{"compound": "trigonal Hf3Se4Te2", "space_group": "P-3m1", "system": "Br substitutional on Te (BrTe), 1 in every 8 substituted", "method": "PET-OMat-S (machine-learned potential)", "remark": "doubtful: it includes the strain energy of another functional's geometry", "energy of substitution [eV]": -0.82}
{"compound": "tetragonal SnCuAg (1 0 0)", "space_group": "I4/mmm", "system": "slab thickness = 8.2 Å", "method": "r2SCAN", "DOS within ~0.2 eV of EF [states/eV per atom]": 0.344}
{"compound": "SnGeO4", "space_group": "I41/a", "system": "(001) surface, 10.7 Å film", "method": "r2SCAN", "surface energy per unit area [J/m^2]": 0.66}
{"compound": "HfZrO4", "space_group": "P21/m", "system": "(010) surface, 7.2 Å film", "method": "HSE06@PBE", "computed band gap Eg [eV]": 5.44}
{"compound": "Hg2K", "system": "(110)-oriented slab, thickness t ≈ 9 Å", "method": "WC", "work function φ [eV]": 2.82}
{"compound": "In2AlSb3", "space_group": "I-4m2", "method": "PBEsol", "atomic volume [Å3/atom]": 32.7}
{"compound": "PbSnSeTe", "space_group": "R3m", "system": "(11-20) surface, 6.6 Å film", "method": "PBEsol", "surface energy per unit area [J/m^2]": 0.45}
{"compound": "MgO", "system": "(001)-oriented slab, thickness t ≈ 10 Å", "method": "HSE06", "E_vac − E_CBM [eV]": 1.39}
{"compound": "orthorhombic MoWGe2Si2 (0 1 0)", "space_group": "Cmmm", "system": "slab thickness = 4.0 Å", "method": "PBE", "surface energy per unit area [J/m^2]": 1.74}
{"compound": "trigonal HfSSe", "space_group": "P3m1", "system": "2D slab, 3 layers thick", "method": "PBE", "E_vac − E_CBM [eV]": 5.16}
{"compound": "C54 TiGe2 (0 0 1)", "system": "slab thickness = 6.5 Å", "method": "PBEsol", "work function φ [eV]": 4.14}
{"compound": "theta-Al2Cu", "space_group": "I4/mcm", "system": "Li substituting for Cu, 1 in 8", "method": "rVV10", "DOS within ~0.4 eV of EF [states/eV per atom]": 0.341}
{"compound": "rock-salt TiN", "space_group": "Fm-3m", "method": "r2SCAN", "DOS within ~0.2 eV of EF [states/eV per atom]": 0.413, "mean Fermi velocity ⟨vF⟩ [10⁵ m/s]": 7.244}
{"compound": "monoclinic SiGe3O8", "space_group": "C2", "method": "MACE-MPA-0 (machine-learned potential)", "atomic volume [Å3/atom]": 15.9}
{"compound": "phi-In2Ag", "space_group": "I4/mcm", "system": "neutral antisite In on the Ag sublattice (InAg), cell size N_atoms = 24", "method": "PBEsol", "DOS within ~0.4 eV of EF [states/eV per atom]": 0.384}
{"compound": "rhombohedral AlGa2In2Sb5 (11-20)", "space_group": "R3m", "system": "slab thickness = 9.0 Å", "method": "r2SCAN", "surface energy per unit area [J/m^2]": 0.47}
{"compound": "hexagonal NbTaN2", "space_group": "P-6", "method": "PBE", "computed band gap Eg [eV]": 0.00}
{"compound": "NbW2S3Se3", "space_group": "Cm", "system": "sheet, 1 layer", "method": "r2SCAN+D3(BJ)-ATM", "work function φ [eV]": 5.63}
{"compound": "tetragonal Mg4P2Se", "space_group": "P4/mmm", "system": "Ag substitutional on Mg (AgMg) (next to 2 P and 2 Se), 1 in every 16 substituted", "method": "PBE", "length of lattice vector a [Å]": 5.387, "cell length c [Å]": 5.278, "average nearest-neighbor distance at the 4-coordinate dopant site [Å]": 2.741, "relative variation of the volume per atom [%]": 0.831}
{"compound": "monoclinic SnSiGe2O8", "space_group": "C2", "method": "r2SCAN", "conduction-band effective mass [m_0]": 0.53}
{"compound": "CuInAl4S8", "space_group": "R3m", "system": "neutral S vacancy (next to 3 Al and 1 In), 28-atom cell, from the pure elements", "method": "PBE", "E_f [eV]": 2.81}
{"compound": "AlSb2BiTe5", "space_group": "P3m1", "system": "neutral Te vacancy (site 3 of 5), 36-atom cell", "method": "rev-vdW-DF2", "average outward displacement of the defect's nearest neighbors [Å]": -0.366, "maximum atomic displacement in the host lattice [Å]": 0.367}
{"compound": "GeSi3", "space_group": "P3m1", "system": "P substituting for Si (site 8 of 12), 1 in 48", "method": "PBEsol", "length of lattice vector a [Å]": 3.867, "cell length c [Å]": 25.41, "average nearest-neighbor distance at the 4-coordinate dopant site [Å]": 2.350, "relative variation of the volume per atom [%]": -0.270}
{"compound": "cubic GaAlAu (1 1 0)", "space_group": "F-43m", "system": "slab thickness = 4.3 Å", "method": "WC", "DOS within ~0.2 eV of EF [states/eV per atom]": 0.460}